DFT results

Within r²SCAN+rVV10, tricarbonyl(trimethylenemethane)ruthenium adsorbed on a full inhibitor layer of acetylacetone (enol) (bound by Hacac → C5H7O2* + ½ H2; 3.3 per nm²), less one molecule per cell, on bare Mo(110) (1.54 nm² cell) (remark: it binds more strongly between the inhibitors) is found to have a shortest distance from the molecule's O to the surface's Mo of 2.38 Å, a height of the precursor's Ru above the undisturbed layer's top heavy atom of 1.8 Å and a net Bader charge of the adsorbed molecule of -0.12 e.